[HISS + transition-state theory with r2SCAN prefactors] an O vacancy in amorphous In-Sn-Zn oxide (In:Sn:Zn = 3:1:2), mean over sites (remark: a learned potential made the glass; not checked against measurements): log10 vacancy hopping rate [s⁻¹], lowest-E_a jump, charge +2, 100 °C = 3.4
[r2SCAN+rVV10] amorphous SiCN:H with a hydrogen content of 21 at.% (simulation cell Si46N32C26H28), one Kr atom, at one cell's bottleneck, in a ring of 10 Si, 7 C and 3 N atoms, centred 1.73 Å from the nearest atom of the undisturbed glass, closest contact Kr to H 2.34 Å (remark: not checked against measurements; the glass is a bond-switching model; counted from a lower form of the glass): E_a for diffusion (highest transition state on the easiest route through the glass vs. the most stable site) = 1.40 eV
[finite-field PBEsol] (101)-oriented alpha-cristobalite SiO2 with 4.9 Q3 Si-OH surface sites per nm², those unreacted O-H bonds that were held in place (5 per cell) around the step O-SiMe3* + SiH2Cl2 → O-SiH2Cl* + SiMe3Cl (earlier: SiMe3(NMe2) binds at O-H and loses NMe2 as HNMe2), cell area 1.6 nm² (remark: not checked against measurements; each bond is taken as a local mode): summed IR stretch intensity (before the step, E ⊥ surface) = 21 km/mol
[PBEsol on r2SCAN geometries] hexagonal Ti2AlC in P63/mmc, Cr diffusing by the vacancy mechanism, on the Al sublattice, in a pair with one Al vacancy (remark: the same calculation in r2SCAN missed its lab check; diffusion in real samples may be far faster): activation energy of diffusion with equilibrium vacancies, referenced to bulk Al = 3.78 eV